formula; symmetry; method; remark; alloy formation enthalpy from the R-3m parent compounds TaNb2W4Cr and TaTi2W4Cr [meV per atom]
Cr2NbTa2Ti3W8; Pm, #6; HSE06; doubtful: it includes the strain energy of another functional's geometry; -2.327
TaTiNbW4Cr; Cm; PET-OMat-S (machine-learned potential); -; -5.792